First-principles data

Within r²SCAN, the hexagonal BN2O3Y3 (21-30) surface (No. 187) (remark: may be polar) is found to have a surface energy of 1.20 J/m2.
The (100) surface of MgVSiO4 (P4122) was studied in r²SCAN (remark: may be polar), where its surface energy equals 1.93 J/m2.
the monoclinic MoO7Pt2 (211) surface (No. 5) was studied in r²SCAN (remark: may be polar), where its surface energy equals 1.22 J/m2.
the trigonal GaMn4Zn (10-11) surface (No. 156) was studied in r²SCAN, where its surface energy equals 1.58 J/m2.
Within r²SCAN, the tetragonal Co3CuNi4 (103) surface (No. 123) is found to have a surface energy of 2.29 J/m2.
Within r²SCAN, the cubic K2PRb (210) surface (No. 225) is found to have a surface energy of 0.27 J/m2.
Within r²SCAN+rVV10, the trigonal PoSeTe (01-13) surface (No. 156) is found to have a surface energy of 0.36 J/m2.
The (100) surface of HfNbMn4Al2 (P4/mmm) was studied in r²SCAN, where its surface energy equals 1.75 J/m2.
Within r²SCAN+rVV10, the tetragonal Ba2F2Te (102) surface (No. 139) is found to have a surface energy of 0.60 J/m2.
Within r²SCAN, the (001) surface of Pd6BiSe2 (I4mm) is found to have a surface energy of 0.30 J/m2.
The (001) surface of Ti18TaFeC20 (I4/m) was studied in r²SCAN, where its surface energy equals 1.70 J/m2.
Within r²SCAN, the rhombohedral CCdN2 (01-12) surface (No. 166) is found to have a surface energy of 0.41 J/m2.
the cubic CoFeSb (110) surface (No. 216) was studied in r²SCAN, where its surface energy equals 1.53 J/m2.
Within r²SCAN, the tetragonal Co6NiTa (112) surface (No. 123) is found to have a surface energy of 2.43 J/m2.
the cubic BIr3Sc (111) surface (No. 221) was studied in r²SCAN, where its surface energy equals 2.15 J/m2.
the hexagonal C5HfW4 (10-11) surface (No. 194) was studied in r²SCAN, where its surface energy equals 3.40 J/m2.